DFT results

clean m-ZrO2(-111), surface Zr atom (bonded to 6 O, and to C of the adsorbate; 1.4 Å below the adsorbate-free surface's top heavy atom) beside intact adsorbed GaMe3, coverage 0.75 per nm² / r2SCAN ΔSCF on r2SCAN+rVV10 geometries (remark: its lab check passed, but had no case like this; its calibration, in a metal, may not carry over; less sure for a transition metal in a compound) / binding energy Eb of the zirconium 3d5/2 level with respect to the vacuum level of the surface without adsorbates (calibrated to one measured line): 186.92 eV